When a neutral La vacancy (V_La) (next to 6 Al, 2 Au and 3 La) in Al3AuLa3 in C2/m, monoclinic (42-atom cell, from the pure elements) is calculated with DFT-PBEsol, the formation energy is 2.12 eV.

We ran hybrid DFT (HSE06) on a free-standing 2D crystal of ClCoF in P2_1/m, monoclinic (1 layer) (remark: doubtful: it includes the strain energy of another functional's geometry) and found that its formation energy is -1.90 eV per atom.

When RbYIn2I6 in R3 is calculated with DFT (r2SCAN), the bulk modulus is 11 GPa.

When a Ge-for-In substitution (Ge_In) in CuIn2LiSe4 in I-42m, tetragonal (1 in 8) is calculated with hybrid DFT (HSE06) (remark: doubtful: it includes the strain energy of another functional's geometry), the substitution energy is 1.85 eV.

We ran DFT (r2SCAN) on the (100) surface of Ge2Pd2Th in I4/mmm, tetragonal (6.4 Å film) and found that its work function is 4.18 eV.

We ran PBEsol+DMFT on a (110) thin film of Au2MnZn (about 9 Å thick, with Pt for the outermost Au) and found that its largest lasting moment of a d shell in the paramagnet is 4.030 μB and its largest instantaneous moment of a d shell is 4.100 μB.

We ran DFT (r2SCAN) on Au substituting for Sn in Ta3Sn in Pm-3n (1 in 8) and found that its lattice constant a is 5.284 Å, its mean distance from the doped site to its 12 nearest neighbours is 2.951 Å and its change in volume per atom is -0.524 %.

When Ir2PtRu3Sn3Ti3 in Imm2, orthorhombic is calculated with MACE-MPA-0 (machine-learned potential), the transverse speed of sound in a polycrystal is 2.670 km/s and the elastic Debye temperature is 355.3 K.